Calculated properties

HSE gives Ag₂CrInO₄ (C2/m) (remark: not the ground state) a largest local spin magnetic moment μ_spin of 2.680 μ_B. PBEsol+U predicts that CaMg₂VO₄ (Cmmm) (remark: not the ground state) has a largest local spin magnetic moment μ_spin of 2.640 μ_B and a ΔH_mix relative to Mg₃VO₄ (Cmmm) and Ca₃VO₄ (Cmmm) of 60.39 meV per atom. HSE gives Eu₂SeTe (Pmmn) a largest local spin magnetic moment μ_spin of 6.938 μ_B. DFT-LDA predicts that NiGa2S4 (C2/m) (-3% uniaxial strain along [010]) has a largest local spin magnetic moment μ_spin of 0.917 μ_B. TASK predicts that FeAuF₆ (R3̄) has a largest local spin magnetic moment μ_spin of 4.236 μ_B. r2SCAN+rVV10 gives Ni2GeO4 (Fd-3m) (+2% biaxial strain in the (001) plane, other dimensions held) a largest local spin magnetic moment μ_spin of 1.682 μ_B, a strain energy per atom of 11.35 meV per atom and an average in-plane stress (tensile positive) of 8.801 GPa. Experiment gives unstrained Ni2GeO4 (spinel, Fd-3m) an ordered moment of 2.2 μB (for Ni, neutron diffraction). DSH gives InFeB₂O₆ (R3̄) (remark: not the ground state) a largest local spin magnetic moment μ_spin of 4.434 μ_B. LAK gives Fr₂CuF₅ (P4/mmm) a largest local spin magnetic moment μ_spin of 1.219 μ_B.